Simulation summary

We ran r2SCAN shifted to the HSE06 gap on α-Ga4GeO8 in #12 and found that its refractive index at 589 nm (perpendicular to the bc plane) is 1.84, its refractive index at 589 nm (along c) is 1.85 and its refractive index at 589 nm (along b) is 1.88.
When CaRhIrAl2 in #129 is calculated with r²SCAN, the electrons per atom (filled shells, Rh 4d) is 8.6, the band centre from the Fermi level (filled shells, Rh 4d) is -2.38 eV, the electrons per atom (filled shells, Ir 5d) is 8.4, the band centre from the Fermi level (filled shells, Ir 5d) is -2.64 eV, the electrons per atom (filled shells, Al 3p) is 2.1 and the band centre from the Fermi level (filled shells, Al 3p) is -3.26 eV.